First-principles data

Crystal  System  Method  Remark  Result
reaction H2* → 2 H* on Al-terminated Al3Ti(110) precovered with 21.4 H per nm²  periodic surface cell of 1.4 square nanometres  r2SCAN+rVV10//rev-vdW-DF2  the same calculation in rev-vdW-DF2 missed its lab check on clean surfaces' barriers; the surface itself rearranges; the barrier may be too high, as the path starts above the reactants' lowest state; the layer rearranges into a higher form than its reference, and a lower one may exist; DFT didn't follow the whole path  reverse activation barrier from the separately adsorbed products 1.18 eV
reaction HCl* → Cl* + H* on Ni-terminated δ-Ni2Si(100) (axes b < a < c) precovered with 5.7 Cl per nm²  periodic surface cell of 1.05 square nanometres  optB88-vdW//rev-vdW-DF2  the same calculation in rev-vdW-DF2 missed its lab check on clean surfaces' barriers  reverse activation barrier from the separately adsorbed products 0.83 eV
reaction NH* → H* + N* on Al/Co-terminated CoAl(110) precovered with 14.3 Al per nm²  periodic surface cell of 0.91 square nanometres  rev-vdW-DF2  this method missed its lab check on clean surfaces' barriers; the surface itself rearranges  reverse activation barrier from the separately adsorbed products 1.78 eV
SiH2I2* → SiH2I* + I* on Cl-precovered, Si-terminated NiSi2(111) (8.7 Cl/nm²)  periodic surface cell of 1.15 square nanometres  optB88-vdW//rev-vdW-DF2  the same calculation in rev-vdW-DF2 missed its lab check on clean surfaces' barriers; the surface itself rearranges; the layer rearranges into a higher form than its reference, and a lower one may exist; an adsorbed state may be short-lived; the barrier may be too high, as the path starts above the reactants' lowest state  reverse activation barrier from the separately adsorbed products 1.06 eV
the reaction SiH3Cl* → SiH2Cl* + H* on Si-terminated tetragonal MoSi2(112) precovered with 3.6 (Cp) per nm²  1.65 nm² cell  RPBE//rev-vdW-DF2  the layer rearranges into a higher form than its reference, and a lower one may exist; the search may have missed a lower arrangement of the layer  reverse activation barrier from the separately adsorbed products 0.91 eV; energy of the transition state relative to the gas-phase reactant 1.61 eV
the reaction N2H4* → NH2NH* + H* on Ir(111) precovered with 7.8 Cl per nm²  1.03 nm² cell  RPBE//rev-vdW-DF2  the barrier may be too high, as the path starts above the reactants' lowest state; the layer rearranges into a higher form than its reference, and a lower one may exist; the search may have missed a lower arrangement of the layer  reverse activation barrier from the separately adsorbed products 0.90 eV; energy of the transition state less that on the clean surface, both relative to the gas 0.82 eV
reaction N2H4* → 2 NH2* on Ru(0001) precovered with 2.9 tmm per nm²  1.02 nm² cell, tmm: trimethylenemethane  RPBE//rev-vdW-DF2  -  reverse activation barrier from the separately adsorbed products 1.99 eV; energy of the transition state less that on the clean surface, both relative to the gas 1.69 eV
NiCl2* → NiCl* + Cl* on Al/Ni-terminated NiAl(110) with 7.5 preadsorbed CH3 per nm²  periodic surface cell of 0.94 square nanometres  r2SCAN+rVV10//rev-vdW-DF2  the same calculation in rev-vdW-DF2 missed its lab check on clean surfaces' barriers; the layer rearranges into a lower form than its reference; an adsorbed state may be short-lived; the layer has a lower arrangement that the search missed; the saddle has no imaginary mode on a rigid slab; the layer rearranges into a higher form than its reference, and a lower one may exist; the barrier may be too low, as DFT didn't follow the whole path  reverse activation barrier from the separately adsorbed products 1.67 eV
SiH3Cl(ads) → SiH3(ads) + Cl(ads) on Si-terminated TaSi2(10-12), N(CH3)2-precovered at 3.9 nm⁻²  periodic surface cell of 1.53 square nanometres  rev-vdW-DF2  this method missed its lab check on clean surfaces' barriers; the surface itself rearranges; the layer rearranges into a higher form than its reference, and a lower one may exist  reverse activation barrier from the separately adsorbed products 1.47 eV
SiCl4* → SiCl3* + Cl* on C-precovered, Si-terminated Mo3Si(110) (8.9 C/nm²)  periodic surface cell of 1.35 square nanometres  r2SCAN+rVV10//rev-vdW-DF2  the same calculation in rev-vdW-DF2 missed its lab check on clean surfaces' barriers; the surface itself rearranges; an adsorbed state may be short-lived; may include a further rebuilding of the surface; a lower path may have been missed  reverse activation barrier from the separately adsorbed products 1.83 eV
SiH3Cl* → SiH3* + Cl* on Ni/Si-terminated NiSi(111) with 1.7 preadsorbed CH2CHCH2 per nm²  periodic surface cell of 1.16 square nanometres  RPBE//rev-vdW-DF2  -  reverse activation barrier from the separately adsorbed products 1.60 eV; energy of the transition state relative to the gas-phase reactant 0.51 eV
the reaction HI* → H* + I* on Mo(110) precovered with 10.7 F per nm²  1.12 nm² cell  RPBE//rev-vdW-DF2  the layer rearranges into a higher form than its reference, and a lower one may exist; the layer has a lower arrangement that the search missed; the saddle is mainly another motion than the bond's breaking; the top lies below the separated reactants or products  reverse activation barrier from the separately adsorbed products 2.04 eV
reaction Si2H6* → 2 SiH3* on Co/Si-terminated CoSi(100) precovered with 1.9 (EtCp) per nm²  periodic surface cell of 1.56 square nanometres  rev-vdW-DF2  this method missed its lab check on clean surfaces' barriers; the barrier may be too high, as the path starts above the reactants' lowest state; a lower path, on which other bonds change too, may exist  reverse activation barrier from the separately adsorbed products 1.64 eV; energy of the transition state relative to the gas-phase reactant -1.10 eV
the reaction Ir(CH2CHCH)* → Ir* + CH2CHCH* on Si-terminated IrSi(011) (axes b < a < c) precovered with 15.3 Si per nm²  1.57 nm² cell  rev-vdW-DF2  this method missed its lab check on clean surfaces' barriers; the surface itself rearranges; an adsorbed state may be short-lived; the layer is metastable; the barrier may be too low, as DFT didn't follow the whole path  reverse activation barrier from the separately adsorbed products 1.12 eV
reaction CH3* → CH2* + H* on Si-terminated PtSi(011) (axes b < a < c) precovered with 15.8 Si per nm²  periodic surface cell of 1.58 square nanometres  RPBE//rev-vdW-DF2  the surface itself rearranges; the layer rearranges into a lower form than its reference; an adsorbed state may be short-lived; the barrier may be too high, as the path starts above the reactants' lowest state; the search may have missed a lower arrangement of the layer  reverse activation barrier from the separately adsorbed products 1.93 eV
SiH3CH3(ads) → SiH2CH3(ads) + H(ads) on Si-terminated NbSi2(10-12), CH3-precovered at 7.8 nm⁻²  periodic surface cell of 1.53 square nanometres  optB88-vdW//rev-vdW-DF2  the same calculation in rev-vdW-DF2 missed its lab check on clean surfaces' barriers; the surface itself rearranges; the layer rearranges into a higher form than its reference, and a lower one may exist; an adsorbed state may be short-lived; the barrier may be far too high, as the path may not begin at the reactant's lowest pose; may include a further rebuilding of the surface  reverse activation barrier from the separately adsorbed products 0.54 eV
dissociation of adsorbed AlH(CH3)2 into adsorbed Al(CH3)2 and H on Al/Ir-terminated IrAl(110) with 7.8 preadsorbed Cl atoms per nm²  periodic surface cell of 1.02 square nanometres  RPBE//rev-vdW-DF2  the saddle has no imaginary mode on a rigid slab; the layer rearranges into a higher form than its reference, and a lower one may exist; the saddle is mainly another motion than the bond's breaking  reverse activation barrier from the separately adsorbed products 1.09 eV
W–Br bond cleavage in WBr* on Si-terminated tetragonal WSi2(112) precovered to 14.5 Si per nm²  periodic surface cell of 1.24 square nanometres  RPBE//rev-vdW-DF2  an adsorbed state may be short-lived; the barrier may be too high, as the path starts above the reactants' lowest state; the search may have missed a lower arrangement of the layer  reverse activation barrier from the separately adsorbed products 0.87 eV
the reaction AlH(CH3)2* → Al(CH3)2* + H* on Al-terminated γ-TiAl(110) precovered with 8.8 Cl per nm²  1.37 nm² cell  rev-vdW-DF2  this method missed its lab check on clean surfaces' barriers; the surface itself rearranges; the layer rearranges into a lower form than its reference; an adsorbed state may be short-lived; the layer has a lower arrangement that the search missed; counts from the reactant's rearranged layer; the top may be too high, as its layer is in a higher form than the reactant's; the search may have missed a lower arrangement of the layer; may include a further rebuilding of the surface; the layer is metastable  reverse activation barrier from the separately adsorbed products 0.74 eV
elementary step SiCl4* → SiCl3* + Cl* on RuSi(110) (CsCl structure, Ru/Si termination) precovered with 14.4 Si nm⁻²  periodic surface cell of 0.97 square nanometres  RPBE//rev-vdW-DF2  the surface itself rearranges; DFT didn't follow the whole path  reverse activation barrier from the separately adsorbed products 1.75 eV
surface reaction CH4* → CH3* + H* over Si-terminated CoSi2(111) with a preadsorbed CH3 density of 5.4 per nm²  periodic surface cell of 1.12 square nanometres  optB88-vdW//rev-vdW-DF2  the same calculation in rev-vdW-DF2 missed its lab check on clean surfaces' barriers; the surface itself rearranges; the layer rearranges into a lower form than its reference  reverse activation barrier from the separately adsorbed products 2.03 eV
surface step Rh(CH2CHCH2)(CO)2(ads) → Rh(CH2CHCH2)(CO)(ads) + CO(ads) on Al/Rh-terminated RhAl(110) with a preadsorbed Al(CH3) coverage of 4.0 nm⁻²  periodic surface cell of 1.01 square nanometres  optB88-vdW//rev-vdW-DF2  the same calculation in rev-vdW-DF2 missed its lab check on clean surfaces' barriers  reverse activation barrier from the separately adsorbed products 0.89 eV; energy of the transition state relative to the gas-phase reactant -2.46 eV; energy of the transition state less that on the clean surface, both relative to the gas 0.17 eV
the reaction H2* + I* → HI* + H* on Al-terminated Al3Ta(110) precovered with 6.5 I per nm²  1.4 nm² cell  RPBE//rev-vdW-DF2  the surface itself rearranges; the layer rearranges into a lower form than its reference; the layer has a lower arrangement that the search missed; the layer rearranges into a higher form than its reference, and a lower one may exist; only an estimate, as no saddle converged  reverse activation barrier from the separately adsorbed products 1.49 eV
surface reaction AlH(CH3)2(ads) → Al(CH3)2(ads) + H(ads) on Al/Sc-terminated Al3Sc(111) with 10.3 Sc adatoms per nm²  periodic surface cell of 1.16 square nanometres  RPBE//rev-vdW-DF2  the program warned about an electronic state  reverse activation barrier from the separately adsorbed products 0.86 eV